Calculated properties

clean molybdenum (110) surface, H2O adsorbed on a full inhibitor layer of ethanol (bound by EtOH → C2H5O* + ½ H2; 5.9 per nm²), supercell area of 1.54 nm²
functional: transition-state theory on optB88-vdW//r2SCAN+rVV10
remark: r2SCAN+rVV10 missed its lab check on layers' densities and losses; includes a rearrangement of the surface; the reference surface relaxed to a lower form
Arrhenius desorption activation energy of the intact molecule at 250 °C: 0.45 eV
log10 k_des (k_des in s⁻¹) for desorption of the intact molecule at 150 °C: 11.5
log10 k_des (k_des in s⁻¹) for desorption of the intact molecule at 250 °C: 12.6

polar orthorhombic (Pca21) Hf0.5Zr0.5O2 with La on 6.25% of the cation sites and compensating vacancies on 1.56% of the O sites, (111) film at -2% biaxial strain, one quasi-random Hf15Zr15La2O63 cell
functional: r2SCAN+rVV10
effective CN of La: 6.6
average length of bonds to La: 2.384 Å
effective CN of Hf: 6.7
average length of bonds to Hf: 2.119 Å
effective CN of Zr: 6.5
average length of bonds to Zr: 2.127 Å

gaseous MoCl3(OMe), name: trichloro(methoxo)molybdenum
functional: ωB97M-V//ωB97X-D3(BJ)
spin multiplicity of the ground state: 3

one extra Sn atom in 7% F fluorosilicate glass (SiOF), charge state q = +1, electron chemical potential at midgap, average over the cells' most stable sites
functional: r2SCAN+rVV10 on r2SCAN geometries
remark: not checked against measurements; the glass is a bond-switching model
solution energy referenced to bulk Sn: 1.93 eV
insertion energy relative to an isolated Sn atom: -1.46 eV

clean InAs(110), reaction Bi (adatom) + As (top layer) → Bi (top layer) + As (adatom) (an adatom's exchange into the top layer), 1.57 nm² cell
functional: HSE06-D3(BJ)//r2SCAN+rVV10
remark: not checked against measurements
reaction energy ΔE: 0.57 eV
energy of reaction to the product, lowest-energy site found: 0.49 eV

AlH(EtCp) adsorbed on Al/Co-terminated CoAl(110)
functional: optB88-vdW//rev-vdW-DF2
remark: the same calculation in rev-vdW-DF2 missed its lab check; some starts fell apart, so it may be short-lived
formation energy w.r.t. Al(s) + CH₄(g) + H₂(g): 4.64 eV

Mo native oxide, modeled as a-MoO₃ with 4.1 OH/nm², tetrakis(dimethylamido)hafnium adsorbed on a full inhibitor layer of (dimethylamino)trimethylsilane (bound by SiMe3(NMe2) + H* → SiC3H9* + C2H7N; 2.7 per nm²), supercell area of 1.46 nm²
functional: optB88-vdW//r2SCAN+rVV10
remark: not checked against measurements; one patch of a glass that a learned potential made
molecular adsorption energy (negative if bound): -1.08 eV

H-terminated Si(100)-(2×1), one H per surface dimer atom, SiH2I2 adsorbed, supercell area of 1.18 nm²
functional: transition-state theory on ωB97M-V//r2SCAN+rVV10
remark: not checked against measurements
log10 k_des (k_des in s⁻¹) for desorption of the intact molecule at 150 °C: 12.3